We ran r2SCAN on ZrCa<sub>2</sub>Si<sub>4</sub>O<sub>12</sub> (space group P2<sub>1</sub>/m) and found that its r.m.s. amplitude of vibration of calcium parallel to the a axis at 298 K is 0.091 angstrom, its u<sub>rms</sub>(Ca) along b at 298 K is 0.091 angstrom, its u<sub>rms</sub> of Ca along c at 298 K is 0.097 angstrom, its r.m.s. amplitude of vibration of zirconium parallel to the a axis at 298 K is 0.070 angstrom, its u<sub>rms</sub>(Zr) along b at 298 K is 0.066 angstrom and its u<sub>rms</sub> of Zr along c at 298 K is 0.066 angstrom.